reaction Co(CO)4* → Co(CO)3* + CO* on the Al/Co termination of CoAl(110) precovered by H at 4.4 per nm², cell cross-section 0.91 nm^2 | harmonic transition-state theory on rev-vdW-DF2 (remark: this method missed its lab check on clean surfaces' barriers; may be too fast, as any rise to the separated fragments isn't counted) | base-10 logarithm of the reaction probability per incident gas molecule at 300 °C, if not blocked by the layer 0.0
ZrSi2 [Cmcm], V_Si–C complex, vacancy-trapped C, energetically preferred among inequivalent Si sites, 2 Si nearest neighbours, vacancy creation counted, C source CH4 with H2 evolved, extracted Si to the pure element | DFT (r2SCAN) (remark: not checked against measurements) | heat of solution without zero-point correction 3.32 eV | E_sol (with ZPE) 2.72 eV
the reaction HF* → F* + H* on Si-terminated MnP-type RhSi(011) (axes b < a < c) precovered with 17.7 F per nm², 1.58 nm² cell | r2SCAN+rVV10//rev-vdW-DF2 (remark: the same calculation in rev-vdW-DF2 missed its lab check on clean surfaces' barriers; the layer has a lower arrangement that the search missed; the surface itself rearranges; the layer rearranges into a lower form than its reference; may include a further rebuilding of the surface; only an estimate, as no saddle converged; a reactant or product has no intact minimum) | apparent activation energy relative to the gas-phase reactant 0.74 eV
amorphous oxide with a metal composition of In:Ga:Zn = 2:1:3, O atom (bonded to 1 In, 1 Ga and 2 Zn; 3.69 Å from the defect) at interstitial H (charge -1; as H on metal; nearest metals Zn at 1.6 Å, In at 1.9 Å, Zn at 2.4 Å, Zn at 2.5 Å and Ga at 2.9 Å) | HSE06 on r2SCAN geometries (remark: such values missed their lab check; a learned potential made the glass; usually not the lowest form at this charge; the sign means little, as η is near 1) | C_Q(¹⁷O) -3.26 MHz
InGaAs2, recoiling In atom, CuAu-ordered zinc blende structure, bonded to 4 As, 144-atom cell at 0 K, kicked about 3° off [-1-1-1], 67° from pointing at a bonded neighbour, on a line that passes 2.1 Å from the As atom 4.3 Å ahead, one trajectory after a recoil of 9.09 eV | r2SCAN molecular dynamics | residual As vacancy count 0.00 | residual Ga vacancy count 0.00 | residual In vacancy count 1 | total number of atoms left in interstitial, off-lattice or antisite positions 1 | like-atom replacement count 0.00 | final PKA displacement 4.9 Å
layered hexagonal (held flat) AlN with Mg on 8.33% of the cation sites and Si on 8.33% of the cation sites, clamped to the wurtzite phase's (0001) plane at -3% biaxial strain, one quasi-random Al40Mg4Si4N48 cell | r2SCAN+rVV10 | effective coordination number of aluminum 3.2 | mean bond length at Al sites 1.763 Å | effective coordination number of magnesium 3.5 | mean bond length at Mg sites 1.879 Å | effective coordination number of silicon 3.2 | mean bond length at Si sites 1.668 Å
HfZrO4 [Pc], Sc on Hf's site next to Sr on Hf's site, an ordered alloy, in its lowest form at each charge | hybrid DFT (HSE06) (remark: not checked against measurements) | formation energy relative to the unstrained crystal at -1.5% hydrostatic volume strain, charge -1, Fermi energy at the valence band edge 284 meV | formation energy relative to the unstrained crystal at +1.5% hydrostatic volume strain, charge -1, Fermi energy at the valence band edge -280 meV | ΔE_form (-2% biaxial strain, (001) plane, q = -1, E_F at VBM) 320 meV | ΔE_form (+2% biaxial strain, (001) plane, q = -1, E_F at VBM) -351 meV | strain-induced shift in formation energy for charge state q = -1 with E_F at the valence band maximum, uniaxial stress along [100], ε = -1% 60 meV | strain-induced shift in formation energy for charge state q = -1 with E_F at the valence band maximum, uniaxial stress along [100], ε = +1% -66 meV
clean W(110), etch step CF4(g) → CF2 (on 1 W) + 2 F (each on 1 W) (CF4 breaking its C-F bond), 1.13 nm^2 surface supercell | RPBE//r2SCAN+rVV10 (remark: not checked against measurements) | adsorption energy before reaction (negative if bound) 0.14 eV | reaction energy referenced to the separated reactants -1.90 eV
InClI2 + HI → InI3 + HCl (gas-phase protonolysis) | ωB97M-V//ωB97X-D3(BJ) (remark: this method missed its lab check on activation energies) | enthalpy barrier at 298 K with respect to the free reactants on the singlet potential energy surface -8.6 kJ/mol
dimerized (100) face of Si0.5Ge0.5, each dimer carrying OH on its silicon atom and H on its germanium atom, with the OH groups zigzagging from side to side along the row, Cl atom (bonded to Si of the surface) of reacted Cl2 (split into Cl (on Ge) and Cl (on Si)), coverage = 0.82/nm2 | PBEsol ΔSCF on r2SCAN+rVV10 geometries (remark: not checked against measurements; one random arrangement of the alloy; other products may be lower) | ΔBE(Cl 2p3/2) vs. Cl bonded to Cl in Cl2(g) -4.29 eV
gaseous InCp3, name: tris(cyclopentadienyl)indium | G0W0@ωB97X-D3(BJ)//ωB97X-D3(BJ) (remark: not checked against measurements) | electron binding energy of occupied level 14, numbered downward from the highest with degenerate levels taken together 22.2 eV | electron binding energy of occupied level 15, numbered downward from the highest with degenerate levels taken together 24.2 eV | electron binding energy of occupied level 16, numbered downward from the highest with degenerate levels taken together 26.5 eV
Ir(111), with a quarter layer of O in fcc hollows (2×2), O atom (in Cl3OW; bonded to W) of reacted WOCl4 (split into Cl3OW (on Ir and O) and Cl (on Ir)), coverage 0.98 per nm² | PBEsol ΔSCF on r2SCAN+rVV10 geometries (remark: its lab check passed, but had no case like this; other products may be lower) | O 1s core-level binding energy relative to E_F (calibrated against one experimental peak) 530.46 eV
Os [P6_3/mmc], interstitial C (C_i) diffusion | PBEsol on rescaled r2SCAN geometries (remark: the same calculation in r2SCAN missed its lab check on diffusivities) | migration energy E_m along [001] excluding zero-point energy 1.53 eV | energy barrier for [001] diffusion with zero-point vibrational energy from r2SCAN 1.53 eV
HCO adsorbed on Rh(211) already carrying 5.6 Cl adatoms per square nanometre, cell cross-section 1.07 nm^2 | RPBE//rev-vdW-DF2 (remark: the same calculation in rev-vdW-DF2 missed its lab check on clean surfaces) | formation energy relative to CH4(g), H2O(g) and H2(g) 2.34 eV | adsorption energy difference from the bare surface (positive if weaker) 0.45 eV
rutile GeO2 [P4_2/mnm], substitutional Ru impurity at the Ge site (RuGe), charge +1, spin 3/2, about D2h symmetry, nucleus: O with 2 Ge at 1.90 to 1.95 Å and 1 Ru at 1.91 Å, 1.91 Å from the atom with the most spin, mean of 4 alike | r2SCAN on HSE06 geometries (remark: in a test radical the isotropic part was over 25% off the all-electron value) | isotropic hyperfine parameter a for ¹⁷O -6.87 MHz | uniaxial hyperfine constant b of the oxygen-17 nucleus (A∥ = a + 2b) -6.25 MHz
interstitial B at the coincidence interface of IrAl(110) with Ta-terminated WC-type TaN(0001), one solute atom per 1.14 nm², matched at 9:16 surface cells, rotated by 5.9°, TaN strained by -0.4% and -4.2% | DFT (PBEsol) (remark: not checked against measurements; an idealized interface, with no sites tried inside the TaN) | interstitial segregation energy from bulk IrAl at the lowest-energy segregation site (negative if exothermic) -4.16 eV
the reactant complex of the gas-phase silylation RhCl3 + SiH2Cl2 → Rh(SiHCl2)Cl2 + HCl, singlet | ωB97X-D3(BJ) | additional inter-reactant Rh–Cl bond distance 2.54 Å | bond order (Mayer) of the additional Rh···Cl bonding interaction between the reactants 0.35 | additional inter-reactant Rh–H bond distance 1.72 Å | bond order (Mayer) of the additional Rh···H bonding interaction between the reactants 0.33 | Hirshfeld group charge Q of the atoms originating from the first reactant -0.22 e
C-type Sc2O3, substitutional N impurity at the O site (NO), defect charge +4, C1 point symmetry | DFT (r2SCAN) | mean N–O distance (defect N to 2 O neighbours) 1.363 Å | net integrated spin magnetization 1 μ_B
bare Cu(111), one impact of a neutral 25 eV F atom, incident along the normal, on a line that passes 0.71 Å from Cu at the top and 1.90 Å from Cu at the top, slab at 0 K | r2SCAN molecular dynamics (remark: one trajectory, not a mean) | kinetic energy of the retained atoms at the end of the 524 fs run 4.04 eV | final ΔE_pot (t = 524 fs) 4.18 eV | energy extracted by the damping forces emulating the rest of the solid over the whole 524 fs run 9.65 eV
hexagonal La2O3, substitutional Cr impurity at the La site (CrLa), spin-polarized, total moment 5 μB at charge state -2 and 4 μB at charge state -3 | HISS (remark: one charge is never the lowest (negative U); the spin is unsure; it has rearranged away from the named sites; such values missed their lab check) | vertical excitation energy from the defect level to the CBM, initial charge state -3 1.38 eV
Si [Fd-3m], zinc replacing silicon at the Shockley partial of 90° character, Burgers vector 1/6⟨112⟩, line along ⟨110⟩, glide plane (111), core structure: glide set, with the double-period reconstruction, one defect per 15.4 Å of line | HSE06 on r2SCAN geometries (remark: the same calculation in r2SCAN missed its lab check) | binding energy to the dislocation (positive = attractive) at a Fermi level 0.09 eV above the VBM 1.22 eV | binding energy to the dislocation (positive = attractive) at a Fermi level 0.97 eV above the VBM 0.67 eV
one N atom adsorbed on the Ta-terminated side of a clean θ-TaN(0001) slab | transition-state theory on RPBE (remark: the same calculation in r2SCAN+rVV10 missed its lab check on barriers; the prefactor is assumed, and may be tenfold off) | k_hop per path along the easiest direction (T = 25 °C) 2700 s⁻¹ | k_hop per path along the easiest direction (T = 100 °C) 260000 s⁻¹ | k_hop per path along the easiest direction (T = 250 °C) 5e+07 s⁻¹ | k_hop per path along the easiest direction (T = 400 °C) 1e+09 s⁻¹
bare monoclinic HfO2(001), surface Hf atom (bonded to 5 O, and to Cl of the adsorbate; 0.6 Å below the adsorbate-free surface's top heavy atom) beside intact adsorbed ZrCl4, coverage 0.95 per nm² | PBEsol ΔSCF on r2SCAN+rVV10 geometries (remark: its lab check passed, but had no case like this; the surface is metastable, as it has a lower form; partly dissociated, with a bond stretched by over 18%; a bond of the surface opens; less sure for a transition metal in a compound) | E_B(Hf 4f7/2) − E_B(substrate Hf 4f7/2) 0.21 eV
AlN(0001) slab with three F adatoms per four first-layer Al atoms, surface Al atom (bonded to 3 N and F; 1.8 Å below the adsorbate-free surface's top heavy atom) beside intact adsorbed TiCl4, coverage = 1.00/nm2 | r2SCAN ΔSCF on r2SCAN+rVV10 geometries (remark: its lab check passed, but had no case like this; the slab has an unscreened polarization field; a bond of the surface opens) | relaxation contribution to the Al 2p3/2 chemical shift with respect to the substrate peak 0.27 eV